r²SCAN+U run on TlFeOsO6 (space group P312) finished: states at Fermi level with spin-orbit coupling = 0.33 per eV per atom
DFT-r2SCAN run on Sr3Co4Sn4 (space group I-43m) finished: states at Fermi level with spin-orbit coupling = 0.47 per eV per atom
DFT-r2SCAN run on La6Au2Zn (space group Immm) finished: states at Fermi level with spin-orbit coupling = 1.20 per eV per atom
DFT-r2SCAN run on HfFePtAl (space group F-43m) finished: states at Fermi level with spin-orbit coupling = 0.34 per eV per atom, cohesive energy with spin-orbit coupling = 5.57 eV/atom
DFT-r2SCAN run on Ba2Au4Ge3Bi (space group P-4m2) finished: states at Fermi level with spin-orbit coupling = 0.46 per eV per atom
DFT-r2SCAN run on Mg5GaSn6 (space group Cmmm) finished: states at Fermi level with spin-orbit coupling = 0.38 per eV per atom
DFT-r2SCAN run on Ag5AuIn2 (space group Pbam) finished: states at Fermi level with spin-orbit coupling = 0.27 per eV per atom
r²SCAN+U+rVV10 run on Rb3TlMn2Cl9 (space group P-3m1) finished: states at Fermi level with spin-orbit coupling = 0.11 per eV per atom
DFT-r2SCAN run on Ti3Nb3Sn2 (space group Pmm2) finished: states at Fermi level with spin-orbit coupling = 1.11 per eV per atom
DFT-r2SCAN run on TlCuBr2F (space group P4/mmm) finished: states at Fermi level with spin-orbit coupling = 0.27 per eV per atom
DFT-r2SCAN run on La2NiPt4Ga3 (space group P-4m2) finished: states at Fermi level with spin-orbit coupling = 0.52 per eV per atom
r²SCAN+rVV10 run on AgInBi (space group F-43m) finished: states at Fermi level with spin-orbit coupling = 0.47 per eV per atom
r²SCAN+rVV10 run on Ba6SbS2Cl3 (space group C2/m) finished: states at Fermi level with spin-orbit coupling = 0.35 per eV per atom
DFT-r2SCAN run on TiPt5Zn2 (space group I4/mmm) finished: states at Fermi level with spin-orbit coupling = 0.52 per eV per atom, cohesive energy with spin-orbit coupling = 4.89 eV/atom
DFT-r2SCAN run on Pd9PtZn2 (space group P4/mmm) finished: states at Fermi level with spin-orbit coupling = 1.16 per eV per atom
DFT-r2SCAN run on Fe14NiIr (space group Cmmm) finished: states at Fermi level with spin-orbit coupling = 0.49 per eV per atom, cohesive energy with spin-orbit coupling = 4.78 eV/atom